C6H6B2O4F2 [P-1, triclinic] was studied in r²SCAN+rVV10, where its density of states effective mass for electrons equals 1.2 m₀, its electron effective density of states (Nc) at 300 K equals 3.2e+19 cm^-3, its energy distance from the lowest conduction band to the next equals 2.08 eV, its hole eff. mass equals 4.2 m₀, its mh* (DOS) equals 6.2 m₀ and its Nv at 300 K equals 3.9e+20 cm^-3. Within DFT (r2SCAN), Cs3SmF6 [C2/m, monoclinic] is found to have a density of states effective mass for electrons of 0.50 m₀, an electron effective density of states (Nc) at 300 K of 9e+18 cm^-3, an energy distance from the lowest conduction band to the next of 1.43 eV, a hole eff. mass of 6.0 m₀, a mh* (DOS) of 18 m₀ and a Nv at 300 K of 1.9e+21 cm^-3. Within r²SCAN+U, Mg9Fe3Al8Si12O48 [P1] is found to have a density of states effective mass for electrons of 20 m₀, an electron effective density of states (Nc) at 300 K of 2.3e+21 cm^-3, a spacing of the two lowest conduction bands in the spin channel of the CBM of 0.01 eV, a ΔE from CBM to opposite-spin CBM of 0.04 eV, a mh* (DOS) of 18 m₀ and a Nv at 300 K of 1.9e+21 cm^-3. Within r²SCAN+U+rVV10, Cs2CoPdO4 [C2/m, monoclinic] is found to have a density of states effective mass for electrons of 14 m₀, an electron effective density of states (Nc) at 300 K of 1.3e+21 cm^-3, a spacing of the two lowest conduction bands in the spin channel of the CBM of 0.73 eV, a hole eff. mass of 3.4 m₀, a mh* (DOS) of 14 m₀ and a Nv at 300 K of 1.4e+21 cm^-3. C22H16CoN14S2 [P-1, triclinic] was studied in r²SCAN+rVV10, where its density of states effective mass for electrons equals 7.8 m₀, its electron effective density of states (Nc) at 300 K equals 5.5e+20 cm^-3, its spacing of the two lowest conduction bands in the spin channel of the CBM equals 0.70 eV, its ΔE from CBM to opposite-spin CBM equals 0.73 eV, its hole eff. mass equals 30 m₀ and its mh* (DOS) equals 7.5 m₀. AgAuS [P2_1/m, monoclinic] was studied in r²SCAN+rVV10, where its density of states effective mass for electrons equals 0.20 m₀, its electron effective density of states (Nc) at 300 K equals 2.2e+18 cm^-3, its energy distance from the lowest conduction band to the next equals 1.29 eV, its hole eff. mass equals 0.30 m₀, its mh* (DOS) equals 0.58 m₀ and its Nv at 300 K equals 1.1e+19 cm^-3. Ba5SrO6 [C2/m, monoclinic] was studied in DFT (r2SCAN), where its density of states effective mass for electrons equals 1.1 m₀, its electron effective density of states (Nc) at 300 K equals 2.7e+19 cm^-3, its energy distance from the lowest conduction band to the next equals 0.82 eV, its hole eff. mass equals 1.2 m₀, its mh* (DOS) equals 3.0 m₀ and its Nv at 300 K equals 1.3e+20 cm^-3. PaI4Cl [I4/m] was studied in r²SCAN+rVV10, where its density of states effective mass for electrons equals 21 m₀, its electron effective density of states (Nc) at 300 K equals 2.4e+21 cm^-3, its energy distance from the lowest conduction band to the next equals 0.00 eV, its hole eff. mass equals 3.7 m₀, its mh* (DOS) equals 6.5 m₀ and its Nv at 300 K equals 4.2e+20 cm^-3. LaPuO5 [C2/c, monoclinic] was studied in DFT (r2SCAN), where its density of states effective mass for electrons equals 5.5 m₀, its electron effective density of states (Nc) at 300 K equals 3.2e+20 cm^-3, its spacing of the two lowest conduction bands in the spin channel of the CBM equals 0.00 eV, its hole eff. mass equals 2.7 m₀, its mh* (DOS) equals 4.4 m₀ and its Nv at 300 K equals 2.3e+20 cm^-3. Within r²SCAN+rVV10, (H3O)2C2O2N8 [C2/m] is found to have a density of states effective mass for electrons of 2.4 m₀, an electron effective density of states (Nc) at 300 K of 9.4e+19 cm^-3, an energy distance from the lowest conduction band to the next of 0.70 eV, a hole eff. mass of 4.2 m₀, a mh* (DOS) of 4.9 m₀ and a Nv at 300 K of 2.7e+20 cm^-3. Sr6BiFe(BO3)6 [R-3, rhombohedral] was studied in r²SCAN+U, where its density of states effective mass for electrons equals 17 m₀, its electron effective density of states (Nc) at 300 K equals 1.8e+21 cm^-3, its spacing of the two lowest conduction bands in the spin channel of the CBM equals 0.00 eV, its ΔE from CBM to opposite-spin CBM equals 2.45 eV, its hole eff. mass equals 4.9 m₀ and its mh* (DOS) equals 6.4 m₀. Ba2GdNbO6 double perovskite [I4/m, tetragonal] was studied in DFT (r2SCAN), where its density of states effective mass for electrons equals 1.9 m₀, its electron effective density of states (Nc) at 300 K equals 6.8e+19 cm^-3, its spacing of the two lowest conduction bands in the spin channel of the CBM equals 0.00 eV, its ΔE from CBM to opposite-spin CBM equals 0.15 eV, its hole eff. mass equals 1.6 m₀ and its mh* (DOS) equals 2.7 m₀. Within DFT (r2SCAN), IrSbTe [P2_13, cubic] is found to have a density of states effective mass for electrons of 1.0 m₀, an electron effective density of states (Nc) at 300 K of 2.7e+19 cm^-3, an energy distance from the lowest conduction band to the next of 0.24 eV, a hole eff. mass of 0.32 m₀, a mh* (DOS) of 1.8 m₀ and a Nv at 300 K of 6.3e+19 cm^-3. Within r²SCAN+rVV10, C34H30N4O2 [P-1, triclinic] is found to have a density of states effective mass for electrons of 9.0 m₀, an electron effective density of states (Nc) at 300 K of 6.8e+20 cm^-3, an energy distance from the lowest conduction band to the next of 0.04 eV, a hole eff. mass of 5.3 m₀, a mh* (DOS) of 4.4 m₀ and a Nv at 300 K of 2.3e+20 cm^-3. RuSbP [Pmn21] was studied in DFT (r2SCAN), where its density of states effective mass for electrons equals 1.5 m₀, its electron effective density of states (Nc) at 300 K equals 4.7e+19 cm^-3, its energy distance from the lowest conduction band to the next equals 0.40 eV, its hole eff. mass equals 0.90 m₀, its mh* (DOS) equals 2.1 m₀ and its Nv at 300 K equals 7.5e+19 cm^-3. Within r²SCAN+rVV10, GdH2Br [R-3m, rhombohedral] is found to have a density of states effective mass for electrons of 4.8 m₀, an electron effective density of states (Nc) at 300 K of 2.7e+20 cm^-3, a spacing of the two lowest conduction bands in the spin channel of the CBM of 0.19 eV, a hole eff. mass of 0.41 m₀, a mh* (DOS) of 0.95 m₀ and a Nv at 300 K of 2.3e+19 cm^-3. Na2UMo2O10 [P2_12_12_1, orthorhombic] was studied in DFT (r2SCAN), where its density of states effective mass for electrons equals 32 m₀, its electron effective density of states (Nc) at 300 K equals 4.4e+21 cm^-3, its energy distance from the lowest conduction band to the next equals 0.00 eV, its hole eff. mass equals 4.5 m₀, its mh* (DOS) equals 7.1 m₀ and its Nv at 300 K equals 4.7e+20 cm^-3. Within r²SCAN+rVV10, C16H20AuN4NaO4S6 [P-1, triclinic] is found to have a density of states effective mass for electrons of 4.4 m₀, an electron effective density of states (Nc) at 300 K of 2.3e+20 cm^-3, an energy distance from the lowest conduction band to the next of 0.03 eV, a hole eff. mass of 1.5 m₀, a mh* (DOS) of 4.8 m₀ and a Nv at 300 K of 2.7e+20 cm^-3. C3H4N2O2 [C2/c, monoclinic] was studied in r²SCAN+rVV10, where its density of states effective mass for electrons equals 1.9 m₀, its electron effective density of states (Nc) at 300 K equals 6.4e+19 cm^-3, its energy distance from the lowest conduction band to the next equals 0.40 eV, its hole eff. mass equals 4.9 m₀, its mh* (DOS) equals 4.9 m₀ and its Nv at 300 K equals 2.7e+20 cm^-3. CH6MnN10 [P2_1/c, monoclinic] was studied in r²SCAN+rVV10, where its density of states effective mass for electrons equals 4.4 m₀, its electron effective density of states (Nc) at 300 K equals 2.3e+20 cm^-3, its spacing of the two lowest conduction bands in the spin channel of the CBM equals 0.00 eV, its hole eff. mass equals 6.9 m₀, its mh* (DOS) equals 7.0 m₀ and its Nv at 300 K equals 4.7e+20 cm^-3. Within r²SCAN+rVV10, Al(NH3)2F3 [C2/m, monoclinic] is found to have a density of states effective mass for electrons of 0.53 m₀, an electron effective density of states (Nc) at 300 K of 9.7e+18 cm^-3, an energy distance from the lowest conduction band to the next of 3.24 eV, a hole eff. mass of 1.5 m₀, a mh* (DOS) of 1.8 m₀ and a Nv at 300 K of 6e+19 cm^-3. Within DFT (r2SCAN), Cs4MgCdPb2 [C2/m, monoclinic] is found to have a density of states effective mass for electrons of 0.56 m₀, an electron effective density of states (Nc) at 300 K of 1e+19 cm^-3, an energy distance from the lowest conduction band to the next of 0.03 eV, a hole eff. mass of 1.8 m₀, a mh* (DOS) of 2.5 m₀ and a Nv at 300 K of 9.9e+19 cm^-3. Within DFT (r2SCAN), RbBaAlF6 [P-31c, trigonal] is found to have a density of states effective mass for electrons of 0.58 m₀, an electron effective density of states (Nc) at 300 K of 1.1e+19 cm^-3, an energy distance from the lowest conduction band to the next of 1.34 eV, a hole eff. mass of 4.6 m₀, a mh* (DOS) of 7.7 m₀ and a Nv at 300 K of 5.4e+20 cm^-3. Within r²SCAN+U, RaCoO2Br [Cmcm] is found to have a density of states effective mass for electrons of 4.8 m₀, an electron effective density of states (Nc) at 300 K of 2.6e+20 cm^-3, a spacing of the two lowest conduction bands in the spin channel of the CBM of 0.48 eV, a hole eff. mass of 6.9 m₀, a mh* (DOS) of 12 m₀ and a Nv at 300 K of 9.8e+20 cm^-3.